We ran B2GP-PLYP-D3(BJ)//ωB97X-D3(BJ) on gas-phase negative ion formation via e⁻ + RuI2(CO) → RuI(CO) + I⁻ (remark: not checked against measurements; a ground state's spin is unsure) and found that its E_th (thermochemical, 0 K) is -0.39 eV.